Calculated properties

Calculations on NbW3S5Te3 (space group P3m1) with r2SCAN+rVV10 yield a density of states within about 0.4 eV of the Fermi level of 0.266 states/eV per atom.
Calculations on a neutral Nb vacancy (site 4 of 4) in Ta4Nb4AsP7 (space group Cm) (32-atom cell) with r2SCAN+SOC yield a density of states within about 0.4 eV of the Fermi level of 0.348 states/eV per atom.
Calculations on a neutral Ge vacancy in Sc3ZnAl3Ge2 (space group P31m) (27-atom cell) with EV93 yield a density of states within about 0.4 eV of the Fermi level of 0.536 states/eV per atom.
With PBEsol, we obtain for a neutral Va_{Pd} center (site 6 of 7) in Pd14ZnAs (space group Amm2) (32-atom supercell) a density of states within about 0.4 eV of the Fermi level of 1.180 states/eV per atom.
With HSEsol, we obtain for ZrGaAl2 (space group I4/mmm) a density of states within about 0.4 eV of the Fermi level of 0.253 states/eV per atom.
Calculations on a Zr_{U} center in Heusler UNi2In (1-in-8 replacement) with HSE06 (remark: doubtful: the cells may differ in a second way, such as a distortion that only some of them made, so their differences needn't come from the stated change) yield a density of states within about 0.4 eV of the Fermi level of 0.667 states/eV per atom.
Calculations on NbWV2S8 (space group Imm2) with rVV10 yield a density of states within about 0.4 eV of the Fermi level of 0.462 states/eV per atom, a spin polarisation near the Fermi level of -19.32 % and a largest spin moment on one atom of 0.848 μB.
With LDA, we obtain for an Ag_{Rh} center (site 2 of 2) in Ir5Rh3 (space group P4/mmm) (16.7% Ag substitution) a density of states within about 0.4 eV of the Fermi level of 1.147 states/eV per atom.